rhombohedral Ni2Sr3O6 (R-3c), neutral Sr-site vacancy, Sr-rich regime by r²SCAN+U → change in total magnetization -2 μB